First-principles data

Formula & Symmetry & System & Theory & Result & observed \\
\hline
B3 BeTe & - & - & HSEsol & heat of formation -0.50 eV per atom & - \\
PtP$_{2}$(01$\bar{1}$2) surface & R$\bar{3}$m & - & r2SCAN+D4 & surface formation energy 1.20 J/m2 & - \\
HgNbTi$_{2}$B$_{4}$ & P$\bar{6}$m2 & - & GGA-PBEsol & average volume per atom 11.2 A^3/atom & - \\
CuS & F$\bar{4}$3m & - & G0W0 from r2SCAN & electron IMFP at 5 eV (G0W0) 4.6 nm; quasihole lifetime at 2 eV from one-shot GW 2.1 fs; inelastic mean free path (IMFP) of 2 eV holes from G₀W₀ 0.6 nm & - \\
GeNbCl5F3 & P-1 & - & G0W0 from r2SCAN, before the exciton & calculated G₀W₀ quasiparticle gap (excitonic effects neglected) 3.64 eV & - \\
Zr$_{2}$NH$_{2}$ & P$\bar{3}$m1 & - & phonons alone in r2SCAN, at 300 K & r2SCAN electron mean free path at 300 K 5.7 nm & - \\
thortveitite-type Sc$_{2}$Ge$_{2}$O$_{7}$(20$\bar{1}$) surface & C2/m & - & r2SCAN+rVV10 & surface formation energy 1.26 J/m2 & - \\
CsSmW₂O₈ & C2/c & - & r2SCAN+rVV10 & bulk modulus B 107 GPa & - \\
Ga$_{4}$Zn$_{9}$Te$_{11}$(110) surface & Pm & - & r2SCAN+rVV10 & surface formation energy 0.46 J/m2 & - \\
Ge$_{2}$As$_{3}$P & Cm & temperature: 300 & Boltzmann equation in PET-MAD, on a structure that the potential relaxed and DFT didn't & relative coherence contribution to the lattice thermal conductivity at 300 K (BTE, machine-learned potential) 0.31 %; 4ph share of the total scattering rate of heat-carrying phonons at 300 K (phonon BTE with an ML potential) 7.4 %; phonon mean free path at 50% cumulative lattice thermal conductivity at 300 K (BTE, machine-learning potential) 112.6 nm; κ$_{lat}$ (a axis, 300 K, MLIP-BTE) 14.55 W/mK; MLIP-based phonon thermal conductivity in the b direction at 300 K from Boltzmann transport theory 13.60 W/mK; MLIP-based BTE lattice thermal conductivity along c at 300 K 1.46 W/mK & - \\
Li2Sn2TeSe2 & R-3m & - & r2SCANh & calculated direct gap E$_{g}$^dir 1.27 eV; calculated energy gap including spin-orbit interaction 1.15 eV; density ρ 5.08 g/cm^3; energy above the lowest-energy combination of other phases 64 meV atom⁻¹ & - \\
ThAlGa$_{3}$BaN$_{6}$ & P1 & compare: mixture & LDA & LDA equilibrium volume 13.52 A^3/atom; E$_{f}$ (LDA) -1.062 eV per atom & - \\
Ca$_{3}$Sb$_{2}$ & P$\bar{3}$m1 & - & HSE & heat of formation -1.12 eV per atom & formation enthalpy -728 kJ/mol (hexagonal, 298 K) \\
ZrRuRhAl & P4/nmm & - & Meep, on r2SCAN & 365 nm extinction ratio as a wire-grid polarizer 54.9 dB; pass-axis transmittance of the wire grid at 365 nm 56 % & - \\
YGeAsO6 & P312 & - & r²SCAN & proportion of the positive part of the thermal expansion coefficient α at 300 K cancelled by phonons with Grüneisen parameter γ < 0, from the r2SCAN functional 4 % & - \\
AlMg$_{2}$Ca$_{2}$ON$_{3}$ & P3m1 & temperature: 300, grain: 20 & Boltzmann equation in r2SCAN & isotropic average of the lattice thermal conductivity tensor at 300 K (Boltzmann transport, r2SCAN meta-GGA) 12.18 W/mK; smallest principal value of the lattice thermal conductivity tensor at 300 K from the Boltzmann transport equation with r²SCAN 7.23 W/mK; κ$_{L}$ anisotropy (max/min) at 300 K from the r²SCAN phonon BTE 2.03; mean relative phonon linewidth at 300 K (BTE, r2SCAN) 1.44 %; off-diagonal share of the lattice thermal conductivity at 300 K from r2SCAN Boltzmann transport 2.75 %; isotropically averaged lattice contribution to the thermal conductivity for a crystallite size of 20 nm at 300 K (DFT, r2SCAN) 5.6 W/mK & - \\
Hf$_{2}$B$_{2}$N & R$\bar{3}$m & - & r2SCAN, Reuss's bound at 300 K & Reuss bulk modulus K$_{R}$ at 300 K (r2SCAN) 255.2 GPa & - \\
Be$_{4}$ZnTe$_{5}$ & I$\bar{4}$ & temperature: 300 & r²SCAN & phonon thermal conductivity κ$_{ph}$ in the direction where it is highest, from the Boltzmann equation with r2SCAN at 300 K 22.03 W/mK; mean κ$_{lat}$ at 300 K with no phonon–isotope scattering (r2SCAN phonon BTE) 25.09 W/mK; four-phonon scattering rate of heat-carrying phonons normalized to their total rate at 300 K (Boltzmann equation, r2SCAN functional) 6.3 %; Λ$_{50}$ at 300 K (phonon BTE, r2SCAN) 167.4 nm; a-axis lattice thermal conductivity at 300 K (r2SCAN, phonon BTE) 21.86 W/mK; r2SCAN lattice thermal conductivity κ$_{L}$ in the b direction at 300 K from the phonon Boltzmann equation 21.86 W/mK & - \\
Sc3Zr2N4 & R-3m & - & r²SCAN & density ρ 5.23 g/cm^3; energy above the lowest-energy combination of other phases 60 meV atom⁻¹; cohesive energy 6.59 eV per atom; electronic DOS g(E$_{F}$) 0.32 per eV per atom & - \\
InAuNb$_{8}$ & Cmmm & spin-orbit: if heavy & Eliashberg theory (on r2SCAN's linear response, with PBEsol's spin-orbit correction) & coherence length ξ of the defect-free superconductor 27 nm; relative spread of the superconducting gap over the Fermi surface (r2SCAN, with any SOC correction) 38 %; r2SCAN λ⟨ω²⟩ with spin-orbit correction where applied 244 meV² & - \\
cubic perovskite NbBaO$_{3}$ & Pm$\bar{3}$m & - & r2SCAN+rVV10 & magnetic moment per atom 0.00 Bohr magnetons per atom & - \\
SnZnF$_{4}$(010) surface & Pnna & - & r²SCAN & ionization energy 5.93 eV & - \\
ZrNaSe$_{2}$ & R$\bar{3}$m & - & r²SCAN & bulk modulus B 54 GPa & - \\
WZr$_{2}$N$_{2}$ & P4/nmm & - & r²SCAN & bulk modulus B 270 GPa & - \\